Calculated properties

| Formula | Case | Method | Remark | Result |
|---|---|---|---|---|
| amorphous HfO2 with 6.7 OH per nm² | reaction MoCl5 → MoCl4* + Cl* at a full inhibitor layer of butylphosphonic acid (bound by BuPO3H2 + OH* → PC4H10O3* + H2O; 3.3 per nm²), 1.19 nm² cell, gas at 10 Pa | transition-state theory on HSE06-D3(BJ)//r2SCAN+rVV10 | not checked against measurements; an unconfirmed saddle; one patch of a glass that a learned potential made; the product can fall back, so it assumes a further step that takes 1 s; with estimated vibrations | log10 of the net rate per site in s⁻¹ at 250 °C, for this reaction in the absence of competing ones -9.8; log10 of the net rate per site in s⁻¹ at 400 °C, for this reaction in the absence of competing ones -10.7; log10 of the net rate per site in s⁻¹ at 550 °C, for this reaction in the absence of competing ones -11.3 |
| *SiH$_{2}$N(C(CH$_{3}$)(NCH$_{3}$))(CH$_{3}$) → *SiHN(C(CH$_{3}$)(NCH$_{3}$))(CH$_{3}$) + *H over Ru(0001) | - | harmonic transition-state theory on rev-vdW-DF2 | this method missed its lab check on barriers | log10 of the reverse rate coefficient in s⁻¹ per surface site at 300 °C, for unit coverages of the reacting species 11.5 |